DFT results

[ωB97X-D3(BJ)] gaseous Fe(dmbd)(CO)2⁻, doublet, anion of: dicarbonyl(2,3-dimethylbutadiene)iron: shortest central atom–ligand distance d(Fe–C) = 1.748 angstrom, longest Fe–C distance from the central atom to a ligand = 2.115 angstrom, C-Fe-C bond angle = 98 degrees, smallest C-Fe-dmbd angle = 123 degrees, largest C-Fe-dmbd angle = 139 degrees
[ωB97X-D3(BJ)] gaseous FeCp(SiH3)(CO), name: carbonyl(cyclopentadienyl)(silyl)iron: shortest central atom–ligand distance d(Fe–C) = 1.783 angstrom, longest Fe–C distance from the central atom to a ligand = 2.238 angstrom, Fe–Si distance = 2.330 angstrom, C–Fe–Cp(centroid) angle = 138 degrees, θ_C-Fe-Si = 85 degrees, Cg–Fe–Si angle (Cg = Cp ring centroid) = 124 degrees
[PBE0-D3(BJ)] gaseous Fe(dmbd)(CO)3, dmbd: 2,3-dimethylbutadiene: minimum Fe-C distance from the central atom to a ligand = 1.759 angstrom, longest Fe–C distance from central atom to ligand = 2.066 angstrom, intrinsic atomic orbital partial charge on the central iron = 0.64 e, q(Fe) of the central atom from Bader analysis = 0.77 e
[ωB97X-D3(BJ)] gaseous Fe(C2Me2)(CO)3⁻, doublet, anion of: (2-butyne)tricarbonyliron: shortest central atom–ligand distance d(Fe–C) = 1.774 angstrom, longest Fe–C distance from the central atom to a ligand = 1.942 angstrom, smallest carbon–iron–carbon angle = 100 degrees, largest angle subtended at Fe by two C atoms = 107 degrees, smallest C-Fe-C2Me2 angle = 110 degrees, largest C-Fe-C2Me2 angle = 118 degrees
[PBE0-D3(BJ)] gaseous Fe(C2Me2)(CO)4, C2Me2: 2-butyne: minimum Fe-C distance from the central atom to a ligand = 1.770 angstrom, longest Fe–C distance from central atom to ligand = 2.085 angstrom, intrinsic atomic orbital partial charge on the central iron = 0.57 e, q(Fe) of the central atom from Bader analysis = 0.74 e
[PBE0-D3(BJ)] gaseous Fe(CO)4(NMe3): minimum Fe-C distance from the central atom to a ligand = 1.756 angstrom, longest Fe–C distance from central atom to ligand = 1.782 angstrom, distance from the central Fe to the ligand N atom = 2.119 angstrom, intrinsic atomic orbital partial charge on the central iron = 0.55 e, q(Fe) of the central atom from Bader analysis = 0.77 e
[PBE0-D3(BJ)] gaseous Fe(vtms)(CO)4, vtms: vinyltrimethylsilane: minimum Fe-C distance from the central atom to a ligand = 1.768 angstrom, longest Fe–C distance from central atom to ligand = 2.121 angstrom, intrinsic atomic orbital partial charge on the central iron = 0.57 e, q(Fe) of the central atom from Bader analysis = 0.74 e
[ωB97X-D3(BJ)] gaseous FeCp(CO)⁻, triplet, anion of: carbonyl(cyclopentadienyl)iron: shortest central atom–ligand distance d(Fe–C) = 1.753 angstrom, longest Fe–C distance from the central atom to a ligand = 2.378 angstrom, C–Fe–Cp(centroid) angle = 149 degrees